DFT results

At the DFT-r2SCAN level, helium in an interstitial position (He_{i}) in θ-alumina (in the lowest-energy configuration along its migration path) (remark: not checked against measurements) shows a lowest principal value of the force dipole tensor at defect charge q = 0 (positive when it dilates the crystal) of 2.7 eV, an intermediate eigenvalue of the elastic dipole tensor in charge state 0 (positive for lattice expansion) of 5.0 eV and a maximum eigenvalue of the elastic dipole tensor Pij for q = 0 (positive = expansive) of 7.9 eV.
At the PW6B95-D3(BJ)//ωB97X-D3(BJ) level, the gas-phase formation of SiBr2(NH2)2 and HBr from SiBr3NH2 and NH3 by protonolysis shows an enthalpy of reaction at 298 K of 10.6 kJ mol⁻¹.
According to PBEsol ΔSCF on r2SCAN+rVV10 geometries, a C atom (bonded to H and 2 C; one of 4 alike) of intact adsorbed benzotriazole on clean m-HfO2(-111) (adsorption density 0.76 nm⁻²) (remark: not checked against measurements; at best metastable, as a reacted form is lower; less sure, as electrons probably drifted into a level that the hole pulls down) has a core-level C 1s binding-energy shift (relative to C bonded to H and 2 C in gaseous benzotriazole, a mean over 4 such atoms) of 0.19 eV.
According to optB88-vdW//rev-vdW-DF2, the reaction TiCpCl3* → Ti(cyclo[CCHCHCHCH])Cl3* + H* on Al-terminated γ-TiAl(110) precovered with 7.3 Cl per nm² (A = 1.37 nm²) (remark: the same calculation in rev-vdW-DF2 missed its lab check on clean surfaces' barriers; the surface itself rearranges; counts from the reactant's rearranged layer; the top may be too high, as its layer is in a higher form than the reactant's; the search may have missed a lower arrangement of the layer; may include a further rebuilding of the surface; the layer is metastable; any barrier to entering the layer is left out) has a transition-state level on the energy profile, with the gas-phase reactant as zero of 0.13 eV.
At the r2SCAN+rVV10 level, an isolated TiO2(101) slab of 6 cation layers cleaved from bulk anatase (I41/amd) (2×1, bare, 1 Ge for Ti per cell (39 Å²), dopants in the cation layer just beneath the outermost one) (remark: not checked against measurements) shows a solution energy (taking up rutile GeO2 and giving off rutile TiO2) of 0.346 eV per Ge and a change in E_vac(dopant side) − E_vac(far side) due to doping of -0.02 eV.
According to ωB97M-V//ωB97X-D3(BJ), the gas-phase formation of Ru(HCOO)Cl(CO)3 and HCl from RuCl2(CO)3 and HCOOH by protonolysis has a κ_Eckart (highest TS, 100 °C) of 1, a κ_Eckart (highest TS, 200 °C) of 1, a κ_Eckart (highest TS, 300 °C) of 1 and a κ_Eckart (highest TS, 400 °C) of 1.
At the RPBE level, the Ti_Cu substitutional defect at the Σ5(310)[001] STGB in fcc Cu (40-site bicrystal, 3.6 Å wide at its narrowest, GBs every 12 Å, one Ti atom per 0.20 nm² of GB, strained along the GB normal at 0 K with lateral lattice constants fixed, ε = 0 at the pristine bicrystal length, positive = tensile) shows a tensile stress at 0% strain of -0.7 GPa, a tensile stress at 3% strain of 3.5 GPa, a tensile stress at 6% strain of 7.2 GPa, a tensile stress at 9% strain of 10.3 GPa, a tensile stress at 12% strain of 12.7 GPa and a tensile stress at 15% strain of 14.5 GPa.
According to HISS, interstitial oxygen next to interstitial oxygen (O_{i}–O_{i}) in InGaZnO4 (IGZO) (P2/m) (cation-ordered cell, M = 1 μB at charge -1, M = 0 μB at charge -2) (remark: one charge is never the lowest (negative U); the pair isn't bound at some charges; such values missed their lab check) has a structural relaxation energy of the q = -1 state from the atomic positions of the q = -2 state of 1.33 eV, a SHR in charge state -1, from the geometry of charge state -2 of 37, an effective harmonic phonon energy of the q = -1 potential energy curve in the -1/-2 configuration coordinate diagram of 32 meV, a structural relaxation energy of the q = -2 state from the atomic positions of the q = -1 state of 1.51 eV, a SHR in charge state -2, from the geometry of charge state -1 of 40 and an effective harmonic phonon energy of the q = -2 potential energy curve in the -1/-2 configuration coordinate diagram of 35 meV.
At the DFT-HSE06 level, carbon in an interstitial position (C_{i}) in baddeleyite (zirconia) (net spin moment: 1 μB for charge +3, 0 μB for charge +2, metastable defect configuration for charge +2) (remark: one charge is never the lowest (negative U); such barriers missed their lab check, and real ones can be far lower) shows a classical electron-capture energy barrier from the crossing of the configuration-coordinate curves, initial charge +3 of 0.24 eV and an electron capture barrier from Marcus theory (initial charge state +3) of 0.13 eV.
At the DFT-r2SCAN level, an O atom (bonded to 2 In and 1 Ga; 3.21 Å from the defect) at interstitial H (charge +1; as a hydroxyl; nearest metals Ga at 2.5 Å, Ga at 2.6 Å, In at 2.8 Å, Ga at 2.8 Å and Ga at 2.8 Å) in amorphous In-Ga oxide (In:Ga = 1:5) (remark: such values missed their lab check; a learned potential made the glass; includes a lasting rearrangement of the glass) shows a ¹⁷O quadrupolar coupling constant C_Q of 4.68 MHz and an asymmetry parameter η of the electric field gradient tensor of 0.56.
At the DFT-HSE06 level, Te on P's site next to interstitial H in zinc-blende GaP (F-43m) (charge +1, spin 1/2, about Cs symmetry, nucleus: P with 4 Ga at 2.36 to 2.37 Å, 2.36 Å from the atom with the most spin, mean of 2 alike) (remark: this charge is never the stable one; the isotropic part lacks core polarization) shows a smallest-magnitude principal value of the ³¹P hyperfine tensor of 53.6 MHz, an intermediate-magnitude principal value of the ³¹P hyperfine tensor of 55.4 MHz and a strongest principal phosphorus-31 hyperfine coupling of 87.4 MHz.
According to HSE06 band edges on the r2SCAN+rVV10 line-up, a zero-bias MIM junction of FE ZrO2(001) (Pca2_1) with Mo(110) on both sides (8 cation planes thick, bcc Mo strained to fit the film, abrupt single-domain model, polarization counted from cubic fluorite, with 1/2 O added and 1/2 H added for each outermost cation at its top interface, polarized toward the top interface) (remark: this method missed its lab check) has an n-type SBH (polarization away from the interface) of 1.83 eV, a φBn at the interface where P points from the film into the electrode of 1.74 eV, a Φp (P pointing away from the interface) of 3.72 eV and a Φp (P pointing toward the interface) of 3.81 eV.
According to DFT-r2SCAN, an O atom (bonded to 4 In; 2.63 Å from the defect) at an O vacancy (charge +2; the missing O was bonded to 3 In and 1 Zn; nearest metals In at 2.2 Å, In at 2.3 Å, Zn at 2.7 Å, In at 2.7 Å and In at 3.4 Å) in a-InZnO (In:Zn = 5:1) (remark: not checked against measurements; a learned potential made the glass; without the cell's charged background, about 0.2 eV higher per unit of positive charge; with the core hole its sign may differ) has an initial-state contribution to the O 1s binding energy shift from the average over O atoms in the defect-free film of 0.36 eV and an initial-state oxygen 1s core-electron binding energy minus that of the same atom without the defect of -0.07 eV.
At the r2SCAN+rVV10//rev-vdW-DF2 level, the elementary step SiH2I2* → SiHI2* + H* on NiSi2(111) (Si termination) with CH2CHCH2 pre-adsorbed at 5.2 per nm² (A = 1.15 nm²) (remark: not checked against measurements; the surface itself rearranges; the layer rearranges into a higher form than its reference, and a lower one may exist; the layer has a lower arrangement that the search missed; the search may have missed a lower arrangement of the layer) shows a reaction energy for separately adsorbed reactants and products of -0.11 eV.
According to r2SCAN + transition-state theory, H_i in a-Ga-Zn-O (Ga:Zn = 5:1) (174-atom cell, configuration 5) (remark: a learned potential made the glass; the activation energy is too high, to judge by measurements) has a log10 of the diffusion prefactor in cm²/s (charge +1, 100 to 400 °C) of -1.9.
At the rev-vdW-DF2//r2SCAN+rVV10 level, the reaction O-AlMe2* + H2O → O-AlMe(OH)* + CH4 (co-reactant's ligand exchange; following O-H* + AlMe3 → O-AlMe2* + CH4; the grafted Al is bonded to one O and one OH of the surface) on hydroxylated hexagonal La2O3(0001), with 10.0 OH per nm² (1.20 nm² cell) (remark: not checked against measurements) shows an energy of adsorption before reaction, with negative values for bound states of -0.92 eV, a reaction energy from separated reactants to separated products of -1.65 eV, a reaction energy from separated reactants to separated products, best site found of -1.89 eV, a ΔE_rxn from the separated reactants to the adsorbed products, prior to desorption of -1.78 eV and a desorption energy of the volatile product of 0.13 eV.
According to RPBE on r2SCAN geometries, molybdenum incorporated on the aluminum sublattice (Mo_{Al}) in Ta2AlC (P63/mmc) (remark: not checked against measurements) has a dissolution energy of Mo with elemental bulk Mo and Al as reference states of 1.11 eV.
According to r2SCAN+rVV10, layered hexagonal AlN doped with 33.3 cat% Y, held flat (in-plane lattice fixed to that of wurtzite (0001) at -1% biaxial strain, one Al32Y16N48 special quasirandom structure) has a volume per cation of 23.93 Å³, a c/a lattice parameter ratio of 1.521 and an average biaxial film stress σf (compressive negative) of -20.8 GPa.
At the DFT-HSE06 level, near-interfacial V_In defect with one H atom added, a-HfO2 on a-In2O3 (within non-crystalline In2O3, 0.8 Å from interface no. 1) (remark: one site in one model; the carrier is trapped on other atoms nearby; not checked against measurements) shows an Eb(H) at constant q = 0 (vs. free H atom, Eb > 0 means bound) of 4.88 eV.
At the DFT (LDA) level, perovskite SrZrO3 with 1 Ce for Zr in 8 formula units (stress-free, space group P-1, pseudocubic axes a ≤ b ≤ c) (remark: the same calculation in r2SCAN+rVV10 missed its lab check) shows a soft-mode wavenumber along a of 98 cm⁻¹, a soft-mode frequency along the b axis of 185 cm⁻¹, a soft phonon frequency for polarization along c of 151 cm⁻¹, an a-axis soft-mode contribution normalized to the a-axis ionic dielectric constant of 0.13, a fractional soft-mode contribution to ε_ion along b of 0.13 and a ratio of the soft-mode dielectric strength to the ionic permittivity along c of 0.09.
According to DFT-HSE06, an As vacancy near the Al2O3/In0.5Ga0.5As(001) interface with As termination (IF 1, upper As-terminated (001) In0.5Ga0.5As face against Al2O3, depth 6.8 Å in In0.5Ga0.5As, NN: 2 Ga, 2 In) (remark: one site in one model; one charge is only metastable; this method missed its lab check) has an ε(+1/-1) − E_VBM, In0.5Ga0.5As of 0.72 eV, a distance below the In0.5Ga0.5As CBM of the Fermi level at which charge states +1 and -1 have equal formation energy of -0.20 eV, a (+1/-1) charge transition level above the a-Al2O3 VBM of 4.78 eV, a depth of the (+1/-1) defect level below the conduction band edge of amorphous Al2O3 of 0.65 eV, an ε(0/-1) − E_VBM, In0.5Ga0.5As of 0.68 eV and a distance below the In0.5Ga0.5As CBM of the Fermi level at which charge states 0 and -1 have equal formation energy of -0.16 eV.
At the RPBE-D3//r2SCAN+rVV10 level, SiH2I2 adsorbed on Ge(100)-(2×1) with one OH and one H per dimer, all OH on the same side of the row (non-dissociative adsorption, θ = 0.78 nm⁻²) (remark: not checked against measurements; at best metastable, as a reacted form is lower in r2SCAN+rVV10) shows an E_slab+ads − E_slab − E_ads,free of -0.48 eV.
At the PBE0-D3(BJ)/SMD//B3LYP-D4 level, the aqueous cleavage of the Ge-Si bond of GeH2(OH)-SiH3 (a cluster model of SiGe) by OH⁻ with N(CH3)4⁺ (3 further explicit waters, etchant at 1 mol/L, its parts already together, an alternative to the lowest path found, direct path with no adduct) (remark: this method missed its lab check; ωB97M-V's barriers for Ge and SiGe are far above those from measured etch rates) shows a maximum Gibbs energy rise from the reactants or any minimum to a later transition state at 25 °C of 90.6 kJ mol⁻¹.
According to DFT-r2SCAN, N replacing O near the interface of an amorphous HfO2 layer on amorphous InGaZn4O7 (6.5 Å from interface 2 in a-InGaZn4O7, coordinated by 1 Ga, 1 In and 2 Zn) (remark: one site in one model; shallow levels aren't counted; includes a wider rearrangement of the stack; a more oxidized form may be more stable) has a lowest-formation-energy charge state with the Fermi level at the valence band edge of amorphous InGaZn4O7 of 5 e and a q(EF = E_CBM), a-InGaZn4O7 of -1 e.
According to PBEsol on HSE06 geometries, tin incorporated on the hafnium sublattice (Sn_{Hf}) in zircon-type hafnium silicate (charge -1, spin 1/2, about D2d symmetry, nucleus: Hf with 8 O at 2.08 to 2.32 Å, 3.61 Å from the atom with the most spin, mean of 4 alike) (remark: this charge is never the stable one; the isotropic part lacks core polarization) has an A_iso(¹⁷⁷Hf) of -0.83 MHz and a ¹⁷⁷Hf anisotropic hyperfine parameter b (A∥ = a + 2b) of 0.01 MHz.
According to optB88-vdW//rev-vdW-DF2, bond scission in Ru(CO)5* to give Ru(CO)4* and CO* on Ru(0001) with a pre-existing NH adlayer of density 7.5 nm⁻² (A = 1.59 nm²) (remark: the same calculation in rev-vdW-DF2 missed its lab check on clean surfaces' barriers; the layer has a lower arrangement that the search missed) has a ΔETS relative to the clean surface (gas-phase reference for both) of 0.18 eV.
At the HSE06 on r2SCAN geometries level, a Zn atom (bonded to 4 O at 1.89 to 2.01 Å) in amorphous In-Ga-Zn oxide (In:Ga:Zn = 1:3:6) (defect-free, quenched sample 7) (remark: such values missed their lab check; a learned potential made the glass) shows a C_Q(⁶⁷Zn) of 18.9 MHz.
According to DFT-r2SCAN, an O atom (bonded to 1 In and 2 Ga; 3.19 Å from the defect) at interstitial H (charge +1; as a hydroxyl; nearest metals Ga at 2.5 Å, In at 2.6 Å, In at 2.8 Å, In at 2.8 Å and In at 3.1 Å) in amorphous In-Ga-Zn-O (In:Ga:Zn = 2:3:1) (remark: not checked against measurements; a learned potential made the glass; without the cell's charged background, about 0.2 eV higher per unit of positive charge; with the core hole its sign may differ) has an initial-state contribution to the O 1s binding energy shift from the average over O atoms in the defect-free film of 0.31 eV and an initial-state oxygen 1s core-electron binding energy minus that of the same atom without the defect of 0.14 eV.
According to HSE06-D3(BJ)//r2SCAN+rVV10, the ligand transfer F* + Hacac → acac* + HF, which hands acac to a top Ba atom (originally bonded to 7 F) on BaF2(111) (cell area 1.48 nm²) (remark: r2SCAN+rVV10 missed its lab check on barriers; a lower path may exist) has an E(TS) − E(adsorbed state) of 0.84 eV, a ΔETS (relative to the separated reactants) of -0.06 eV, a reverse reaction barrier with the products still adsorbed of 0.51 eV and an overall activation energy with desorption included, taken as the largest climb from any state to a later one of 1.10 eV.
At the DFT-r2SCAN level, Zn2SnO4 (P4122) with Ga on 12.5% of the Zn sites (3.1×10²¹ cm⁻³) (periodic array of neutral dopants, site beside 6 O, at the undoped r2SCAN lattice, site symmetry 2, no spin-orbit coupling) (remark: not checked against measurements; another form is close in energy, and other methods may prefer it) shows a ΔEC on doping (host-core aligned) of -0.263 eV, an unfolded spectral weight of the conduction band minimum of 98 % and a Ga character of the CBM of 5.2 %.
At the PBE0-D3(BJ)/SMD//B3LYP-D4 level, the aqueous-phase reaction of F⁻/NH4⁺ with the low-k OSG model cluster Si(OSiH3)2(OH)–CH3 that breaks the Si–C bond (3 more waters included explicitly, 1 mol dm⁻³ etchant with its components already associated, proceeds directly with no adduct) (remark: this method missed its lab check) shows a reactant-complex free energy at 25 °C, referenced to the free reactants of 14.9 kJ mol⁻¹, a TS Gibbs energy relative to the separated reactants at 25 °C (Si-F formation, Si-C rupture, H transfer) of 179.7 kJ mol⁻¹ and a G_rel of the product complex (25 °C, reference: infinitely separated reactants) of -56.5 kJ mol⁻¹.
According to PBEsol ΔSCF on r2SCAN+rVV10 geometries, a C atom (bonded to 3 H and C) of intact adsorbed Pt(MeCp)Me3 on bare RuAl(110) (coverage 1.00 per nm²) (remark: not checked against measurements; partly dissociated, with a bond stretched by over 18%; at best metastable, as a reacted form is lower) has a core-level C 1s binding-energy shift (relative to C bonded to 3 H and C in gaseous Pt(MeCp)Me3, after adding the adsorbate-free surface's work function) of -1.55 eV.